Computed values

With DFT (PBEsol), we obtain for Au_{Pd} in Mg2Pd3O8 (P6_3mc, #186) (1 in 6) (remark: doubtful) a net spin moment of the cell of 0.376 μB and a largest spin moment on one atom of 0.120 μB.
With DFT (PBE), we obtain for W_{Hf} in rock-salt HfN (Fm-3m, #225) (6.25% W) a density of states within about 0.4 eV of the Fermi level of 0.296 states/eV per atom.
Calculations on the (10-10) surface of NiCuSb2 (P-3m1) (7.0 Å film) with AM05 yield a density of states within about 0.2 eV of the Fermi level of 0.568 states/eV per atom.
Calculations on anatase TiO2 (I41/amd) with r2SCAN+rVV10 yield a formation energy of -3.4 eV/atom. In the lab, it shows a formation enthalpy of -939.7 kJ/mol (anatase, 298 K).